AgAu3O4 (P-1) by r2SCAN meta-GGA => electronic dielectric permittivity εel (r2SCAN meta-GGA) 9.64
tetragonal Mg2SiSe4 (I-42m) by r2SCAN meta-GGA => electronic dielectric permittivity εel (r2SCAN meta-GGA) 4.61
beta-Ca3N2 by r2SCAN meta-GGA => electronic dielectric permittivity εel (r2SCAN meta-GGA) 5.99
trigonal RbBi2F7 (P-3m1) by r2SCAN meta-GGA => electronic dielectric permittivity εel (r2SCAN meta-GGA) 2.99
tetragonal BaMg4GeSb2 (P4/mmm) by r2SCAN meta-GGA => electronic dielectric permittivity εel (r2SCAN meta-GGA) 11.19
elpasolite Cs2NaLaF6 by r2SCAN meta-GGA => electronic dielectric permittivity εel (r2SCAN meta-GGA) 2.24
tetragonal YOI (P4/nmm) by r2SCAN meta-GGA => electronic dielectric permittivity εel (r2SCAN meta-GGA) 4.52
hexagonal Lu3CuSiS7 (P63) by r2SCAN meta-GGA => electronic dielectric permittivity εel (r2SCAN meta-GGA) 6.97